- diamond cubic Si in Fd-3m, Ce on Si's site: DD-RSH-CAM (remark: not converged with the cell's size; less sure for a partly filled d or f shell; a charge may not be stable; not checked against measurements) (+/0) donor level above the valence band 0.58 eV, (+/0) donor level below the conduction band 0.51 eV, (0/-) acceptor level above the valence band 0.70 eV, (0/-) acceptor level below the conduction band 0.39 eV
- wurtzite cadmium selenide in P63mc, no. 186, Al-on-Cd substitution: HSE06 + a hydrogenic model with r2SCAN's band mass (remark: spin-orbit coupling matters here, and is left out; this method missed its lab check) (+/0) donor level above the valence band 1.57 eV, (+/0) donor level below the conduction band 0.02 eV
- Pt substituting for Mo in free-standing monolayer 2H-MoSe2: DFT-HSE06 (remark: such values missed their lab check) (0/-) acceptor level above the valence band 1.34 eV, (0/-) acceptor level below the conduction band 0.64 eV, vacuum-aligned ε(0/-1) -4.38 eV
- B-niobium(V) oxide, As-on-Nb substitution: DD-RSH-CAM (0/2-) transition level above the valence band 3.50 eV, (0/2-) transition level below the conduction band 1.47 eV